Computed values

uncovered (100) face of copper, adsorbed atomic O, adsorbate coverage of 0.99 per nm² | r2SCAN on r2SCAN+rVV10 geometries | work function with the adsorbate 4.68 eV
uncovered (110) face of tungsten, reacted CF3 (split into CF (on W) and 2 × F (on W)), adsorbate coverage of 0.88 per nm² | r2SCAN on r2SCAN+rVV10 geometries (remark: other products may be lower) | work function with the adsorbate 5.18 eV